Task: estimate the SCAN result for LuGaO3 [P63/mmc].
Answer: calculated smallest direct gap 3.173 eV